Within DFT-PBEsol, UNi5 [F-43m] is found to have a f-electron excitation energy to the unoccupied bands in the Hubbard-I approximation of 2.0 eV.

Within DFT-PBE, SrPt2 [P6/mmm] is found to have a ρ_calc of 10.94 g cm⁻³, a decomposition energy (negative if stable) of 90 meV/atom, a cohesive energy Ec of 4.99 eV/atom and a total density of states (TDOS) at EF of 0.27 per eV per atom. Measurements on SrPt2 (Cu2Mg type (C15), Fd-3m) find a density of 13.65 g/cm³.

Within vdW-DF-cx, HfS2 [P63mc] is found to have a mean atomic volume of 22 A^3/atom.

Within DFT-r2SCAN, Zn3S2F2 [Cm] is found to have a ρ_calc of 3.29 g cm⁻³, a decomposition energy (negative if stable) of 124 meV/atom and a cohesive energy Ec of 3.27 eV/atom.